Simulation summary

Formula  System  Theory  Remark  Transition-state Bader charge of the reacting O atom [e]  Transition-state Bader charge of the reacting Mo atom [e]  Transition-state Bader charge of the reacting C atom [e]
amorphous SiO₂ surface bearing 4.1 OH groups per nm²  reaction Mo(CO)6 → Mo(CO)5* + CO at a full inhibitor layer of pivalic acid (bound by tBuCOOH + OH* → C5H9O2* + H2O; 2.8 per nm²), less one molecule per cell,, A = 1.45 nm² per cell  r²SCAN+rVV10  one patch of a glass that a learned potential made; the slab has a lower form  -1.50  1.44  1.17